Simulation summary

## MgCu2GeTe2Se2 (space group Fmm2)
revTPSS results
remark: doubtful: it includes the strain energy of another functional's geometry
formation enthalpy: -0.3 eV/atom

## Rb2MgHgF6 (space group Fm-3m)
LDA results
formation enthalpy: -2.8 eV/atom

## TaWIr10 (space group C2/m)
PBEsol results
formation enthalpy: -0.3 eV/atom

## Mg2RuIn3 (space group No. 166)
r2SCAN results
formation enthalpy: 0.0 eV/atom

## BaMgPtGe2 (space group No. 119)
HSE06 results
formation enthalpy: -0.7 eV/atom

## BaPd4O8 (space group No. 166)
r2SCAN results
formation enthalpy: -0.8 eV/atom

## PdSn (space group No. 63)
optB88-vdW results
remark: doubtful: it includes the strain energy of another functional's geometry
formation enthalpy: -0.4 eV/atom

## LuTi2Al2Ga2 (space group No. 44)
r2SCAN+SOC results
formation enthalpy: -0.5 eV/atom

## PtGeSi (space group No. 44)
PET-OMat-S (machine-learned potential) results
formation enthalpy: -0.1 eV/atom

## KPS3 (space group No. 71)
LDA results
formation enthalpy: -0.8 eV/atom

## LiAg2NbSeS3 (space group No. 8)
HSE06 results
formation enthalpy: -0.8 eV/atom

## BaAuCd3 (space group No. 107)
r2SCAN+SOC results
formation enthalpy: -0.4 eV/atom

## PtPdAgGa (space group P4mm)
HSE06 results
remark: doubtful: it includes the strain energy of another functional's geometry
formation enthalpy: -0.6 eV/atom

## B2NAs (space group No. 31)
PET-OMAD-S (machine-learned potential) results
formation enthalpy: -0.1 eV/atom

## Be2LiGaSe4 (space group No. 121)
r2SCAN results
formation enthalpy: -1.0 eV/atom

## Cs4H4TeSSe2 (space group Cm)
PBEsol results
formation enthalpy: -0.7 eV/atom

## Zn2Sn3O8 (space group C2/m)
PBEsol results
formation enthalpy: -1.6 eV/atom

## Ca3Cd2As4 (space group C2/m)
LDA results
remark: doubtful: it includes the strain energy of another functional's geometry
formation enthalpy: -0.8 eV/atom

## ordered Sn0.4Si0.6 (space group No. 160)
optB88-vdW results
remark: doubtful: it includes the strain energy of another functional's geometry
formation enthalpy: 0.2 eV/atom

## NbCu4 (space group No. 87)
r2SCAN results
formation enthalpy: 0.1 eV/atom

## HfPt5 (space group Cmmm)
MS-B86bl results
remark: doubtful: it includes the strain energy of another functional's geometry
formation enthalpy: -0.8 eV/atom

## K2Na2ZrS3Se (space group No. 8)
MACE-MPA-0 (machine-learned potential) results
formation enthalpy: -1.3 eV/atom

## PbSiC (space group Cm)
PBEsol results
formation enthalpy: 0.6 eV/atom

## YAuSTe (space group R-3m)
r2SCAN+D3(BJ) results
formation enthalpy: -1.3 eV/atom

## Fe4Co2Al3Si3 (space group No. 44)
r2SCAN results
formation enthalpy: -0.4 eV/atom

## BaSrMg4 (space group F-43m)
HSE06 results
remark: doubtful: it includes the strain energy of another functional's geometry
formation enthalpy: -0.1 eV/atom

## TiRh2Ga (space group No. 139)
HSE06 results
formation enthalpy: -1.1 eV/atom

## Ta2Al3 (space group No. 12)
r2SCAN results
formation enthalpy: -0.3 eV/atom
experiment: Ta2Al3 (phase not stated): formation enthalpy -94.6 kJ/mol (298 K, Knudsen effusion mass spectrometry)

## Sr2LiO2Br (space group No. 166)
r2SCAN+D4 results
formation enthalpy: -2.6 eV/atom

## Y2BiSbS6 (space group No. 6)
PET-OMAD-S (machine-learned potential) results
formation enthalpy: -1.2 eV/atom

## ZnPbHg2SeTe3 (space group No. 25)
SCAN results
remark: doubtful: it includes the strain energy of another functional's geometry
formation enthalpy: -0.2 eV/atom

## Ag2TiCrS4 (space group No. 10)
SCAN results
remark: doubtful: it includes the strain energy of another functional's geometry
formation enthalpy: -0.9 eV/atom